Computed values

transition-state theory on r²SCAN+rVV10 run on Pt(111) (clean surface), reaction MoO2Br2 → MoO2Br* + Br*, supercell area 1.07 nm², p_gas = 10 Pa (remark: this method missed its lab check on sticking probabilities; its electronic state is in doubt; the adsorbed molecule has a nearly broken bond) finished: Arrhenius activation energy of the reaction from the adsorbed state (250 °C) = 0.92 eV, log10 of the prefactor of the reaction from the adsorbed state in s⁻¹ (250 °C) = 12.7, log10 of the rate constant of the reaction from the adsorbed state in s⁻¹ (250 °C) = 3.9, log10 of the forward rate per site in s⁻¹, ignoring the reverse reaction (250 °C) = 3.7
LAK on r²SCAN geometries run on amorphous In-Ga-Zn-O (In:Ga:Zn = 1:1:2), O atom (bonded to 1 In, 1 Ga and 1 Zn at 1.85 to 2.15 Å), undefected host, quenched structure no. 6 (remark: such values missed their lab check; a learned potential made the glass) finished: quadrupole coupling C_Q of ¹⁷O = 6.29 MHz
DD-r²SCAN run on monoclinic Ga2O3, point defect Os(Ga), charge-state-specific ground-state geometry (remark: not checked against measurements) finished: relaxation volume (charge 0) = 4.7 Å³
rev-vdW-DF2//r²SCAN+rVV10 run on Ru(0001) (clean surface), inhibitor layer of diethyl disulfide (bound by Et2S2 → 2 C2H5S*), surface cell area 1.57 nm² (remark: r2SCAN+rVV10 missed its lab check on layers' densities and losses) finished: saturation coverage (until sites run out or further molecules gain over 2.2 eV less than the first) = 2.5 molecules per nm²
PBEsol on r²SCAN+rVV10 geometries run on RP-phase Sr2TiO4, (001) thin film, +0.5% in-plane biaxial strain, I4/mmm, ideal Ruddlesden-Popper setting with a ≤ b (remark: not checked against measurements) finished: mean Born effective charge of O along a = -2.93 e, mean Born effective charge of O along b = -2.93 e, mean Born effective charge of O along c = -2.66 e
ωB97M-V/SMD//B3LYP-D4 run on OH⁻-mediated Si–N bond breaking in the Si(OH)3-N(SiH3)2 cluster model of silicon nitride in water, with 3 extra explicit water molecules and 1 M etchant, via an associative route (remark: this method missed its lab check) finished: electronic energy of the reactant complex relative to the separated reactants = -93.5 kJ/mol, electronic energy of the first transition state relative to the separated reactants (Si-O forms and H transfer) = -36.6 kJ/mol, electronic energy of the intermediate relative to the separated reactants (adduct) = -79.1 kJ/mol, electronic energy of the second transition state relative to the separated reactants (Si-N breaks and H transfer) = -28.4 kJ/mol, electronic energy of the product complex relative to the separated reactants = -106.9 kJ/mol
DFT-r2SCAN run on wurtzite-type AlN, stress-free, single domain finished: elastic constant C11 = 407 GPa, elastic constant C12 = 138 GPa, elastic constant C13 = 105 GPa, elastic constant C33 = 384 GPa, elastic constant C44 = 123 GPa
r²SCAN on HSE06 geometries run on alpha-quartz SiO2 [P3221, #154], point defect Au(i), charge +2, spin 1/2, about C2 symmetry, nucleus: Au with 2 O at 2.04 Å, part of the defect and with the most spin finished: net spin on the atom (in its Voronoi cell) = 0.545 electrons
r²SCAN+rVV10 run on Pca2_1 HfO2 (101) slab in vacuum (8 cation layers), c as the polar axis, O exchanged for F on the negative surface and F⁻ adsorbed on the positive surface, 1 of each per 1×2 cell of area 73 Å² (remark: not checked against measurements; the k-mesh can miss a band edge) finished: ionisation energy (polarization's positive face) = 5.59 eV, ionisation energy (polarization's negative face) = 7.07 eV, electron affinity (polarization's positive face) = 2.42 eV, electron affinity (polarization's negative face) = 3.90 eV, calculated band gap (counting any surface states) = 3.17 eV
PBE0-D3(BJ) run on gaseous SnH2(NMe2)2 finished: dipole moment = 0.39 D, HOMO energy = -5.91 eV, calculated HOMO-LUMO gap = 5.65 eV, zero-point energy = 463.2 kJ/mol, standard entropy at 298 K = 438 J/(mol K), harmonic wavenumber of the strongest infrared band = 2949 cm-1
transition-state theory on CCSD(T)//PBE0-D3(BJ) with Lindemann falloff run on the gas-phase reaction Al(CH3CH(CH3)O)(N(CH3)2)2 → AlH(N(CH3)2)2 + CH3C(CH3)O (remark: the same calculation in ωB97M-V missed its lab check on main-group rates; the saddle lies below the separated products) finished: log10 of the rate constant in s⁻¹ (300 °C, in 100 Pa of N2) = -1.6
ωB97M-V//ωB97X-D3(BJ) run on gas-phase silylation Cu(P(CH3)3)Cp + SiH4 → Cu(P(CH3)3)(SiH3) + CpH finished: Eckart tunneling factor at the highest transition state (100 °C) = 3, Eckart tunneling factor at the highest transition state (200 °C) = 1.9, Eckart tunneling factor at the highest transition state (300 °C) = 1.5, Eckart tunneling factor at the highest transition state (400 °C) = 1.4